ReTiSe4 (Cmmm) by PET-MAD-S 1.6 (machine-learned potential) => formation energy -0.53 eV per atom